First-principles data

Q: What does DFT-PBEsol give for Au2Ag [Immm, no. 71]?
A: The density of states within about 0.2 eV of the Fermi level is 0.273 states/eV per atom and the mean Fermi velocity is 11.63 10⁵ m/s.

Task: estimate the DFT-PBEsol result for a (100)-oriented film of TiGa3 (about 8 Å thick, with aluminum in place of the outermost gallium).
Answer: density of states within about 0.2 eV of the Fermi level 0.738 states/eV per atom

Q: What does DFT (LDA) give for the (10-10) surface of MoP [P63/mmc] (11.0 Å film)?
A: The density of states within about 0.2 eV of the Fermi level is 0.507 states/eV per atom.

Task: estimate the DFT (LDA) result for a (110) slab of NbZrCN [P4/mmm, no. 123] (slab thickness = 9.0 Å).
Answer: density of states within about 0.2 eV of the Fermi level 0.411 states/eV per atom

Q: What does DFT (LDA) give for a (110)-oriented film of RuAl (about 12 Å thick, with magnesium in place of the outermost aluminum)?
A: The density of states within about 0.2 eV of the Fermi level is 1.048 states/eV per atom.

Task: estimate the rev-vdW-DF2 result for a free-standing 2D crystal of 1T-PtSe2 (4-layer) (remark: doubtful).
Answer: density of states within about 0.2 eV of the Fermi level 0.145 states/eV per atom

Task: estimate the DFT-PBE result for the (100) surface of WMo3N2 [Imm2] (4.2 Å film) (remark: doubtful).
Answer: density of states within about 0.2 eV of the Fermi level 0.910 states/eV per atom

Q: What does DFT-PBE give for a (010) slab of NiAl3 [C2/m, no. 12] (slab thickness = 5.6 Å) (remark: doubtful: the average over energy may be far from the value at the Fermi level itself, and can even change the other way)?
A: The density of states within about 0.2 eV of the Fermi level is 0.585 states/eV per atom.